First-principles data

1. vanadium molybdenum nitride (VMoN<sub>2</sub>) (P-6m2): PET-MAD-S 1.6 (machine-learned potential) volume 9.3 Å³ per atom